r2SCAN gives trigonal potassium aluminum tungstate (P-3m1) a magnetic moment per atom of 0.0 μB per atom.
r2SCAN gives a dilute Se impurity in β-Ta₃Ge a Ge-site substitutional solution enthalpy of Se of -0.92 eV, an E_sol(Se_Ge) at the solubility limit of 0.70 eV, a ΔV per Se-for-Ge substitution of -0.7 Å³ and a solute–vacancy binding energy of Se substituting for Ge of 0.62 eV.
r2SCAN gives orthorhombic Zr₃Nb₂MnGe₃ (Immm) a mean E_vac for a set of vacancies of 2.49 eV.
r2SCAN predicts that the (111) surface of Y4Mg3Si2 (Amm2) has a specific surface energy of 0.9 J/m^2.
r2SCAN gives cubic MgZr₆Ga (Fm-3m) a magnetic moment per atom of 0.0 μB per atom.
r2SCAN predicts that tetragonal ZrTaIr₂SnSb (P-4m2) has a bulk modulus K of 178 GPa.
r2SCAN+rVV10 gives PbLu2S4 (Fd-3m) a volume of 27 Å³/atom.
r2SCAN predicts that hexagonal Hf₂Ti (P6₃/mmc) has a formation enthalpy of 0.0 eV/atom.
r2SCAN gives monoclinic Ag₂ZnSiO₄ (Pc) a theoretical density of 5.96 g/cm³, a decomposition energy ΔE_d (compound minus competing phases) of 15 meV per atom and an energy of cohesion of 4.49 eV/atom.
HSE06 gives tetragonal CsAlTe₂ (I4/mcm) a calculated smallest direct gap of 2.96 eV.
HSE06 gives tetragonal ordered Rb₀.₅K₀.₅LiO (P4/nmm) a calculated smallest direct gap of 3.81 eV.
r2SCAN gives Ba3PdO4 (Pmmm) a magnetic moment per atom of 0.0 μB per atom.
r2SCANh gives La8PdTa6MoO32 (P1) a calculated band gap E_g of 2.5 eV.
r2SCAN gives the (112) surface plane of tetragonal AcNi₂Sb₂ (P4/nmm) (nonmagnetic calculation) a work function φ of 3.8 eV.
r2SCAN+rVV10 gives the (11-1) surface plane of monoclinic SnNb₂AsO₇F (Pc) a specific surface energy of 0.8 J/m^2.
r2SCAN, harmonic predicts that rhombohedral AgRhS₂ (R-3m) has a r2SCAN frequency of the lowest optical mode at Γ (negative values denote imaginary frequencies) of 66 1/cm, a highest zone-centre mode frequency from r²SCAN, neglecting LO–TO splitting of 399 1/cm, a r2SCAN frequency of the softest cell-doubling mode (imaginary shown as negative) of -21 1/cm, a frequency of the leading phonon instability in r²SCAN (negative, 0 if no mode is unstable) of -21 1/cm and a maximum phonon energy ħω_max (r²SCAN) of 412 1/cm.